DFT results

r²SCAN predicts that monoclinic CeEr<sub>2</sub>YN<sub>4</sub> (P2/m) has a M<sub>tot</sub> (excl. Er 4f) of 0.00 μB per formula unit. r2SCAN+rVV10 gives monoclinic Rb<sub>2</sub>CeErSe<sub>4</sub> (P2/m) a M<sub>tot</sub> (excl. Er 4f) of 0.00 μB per formula unit.